Computed values

Q: What does ωB97M-V//ωB97X-D3(BJ) give for gaseous FeS2 (name: iron disulfide) (remark: not checked against measurements; spin-contaminated)?
A: The anion vertical detachment energy is 3.59 eV.

Task: estimate the B2GP-PLYP-D3(BJ)//ωB97X-D3(BJ) result for gaseous AlH3(OMe2) (name: (dimethyl ether)trihydridoaluminium) (remark: not checked against measurements; the ion is at best metastable).
Answer: VDE (anion optimizes to a loose complex of fragments) 1.09 eV

Q: What does r²SCAN-D4//ωB97X-D3(BJ) give for gaseous W(CO)(N2) (name: carbonyl(dinitrogen)tungsten) (remark: not checked against measurements)?
A: The anion vertical detachment energy is 1.55 eV.

Q: What does CCSD(T)//ωB97X-D3(BJ) give for gaseous NiCl (name: nickel monochloride) (remark: not checked against measurements; a ground state's spin is unsure; not a one-electron transition, so may not be a spectrum's first strong band)?
A: The anion vertical detachment energy is 1.52 eV.